Crystal, Space group, Theory, r2SCAN resistivity of a square wire of width 8 nm at 300 K [uOhm cm]
LuNiCdIn4, P4/mmm, DFT-r2SCAN, 26.0
CaLa2Si2Te2, R-3m, DFT-r2SCAN, 52.5
LiIrIn2, Fm-3m, DFT-r2SCAN, 22.0
Rb2K7(BH4)2, I-4m2, DFT-r2SCAN, 29.4
Nb2ReTc, Fm-3m, DFT-r2SCAN, 21.1
Li2SrAl4, R-3m, DFT-r2SCAN, 48.4
SrRh2Ga2, I4/mmm, DFT-r2SCAN, 47.3
Li2Al3Sn, P4/mmm, DFT-r2SCAN, 10.7
Hf3HgB4, P-6m2, DFT-r2SCAN, 16.5
LaGaAl, P-6m2, DFT-r2SCAN, 53.2
PdTl, P6/mmm, DFT-r2SCAN, 15.3
LaI2, I4/mmm, DFT-r2SCAN, 59.5
Pd3Tl2Se2, R-3m, DFT-r2SCAN, 104.1
ZrNbGa6, P4/mmm, DFT-r2SCAN, 48.0
LaRhSi3, I4mm, DFT-r2SCAN, 47.9
Ca2NiRhH5, P4/mmm, DFT-r2SCAN, 10.4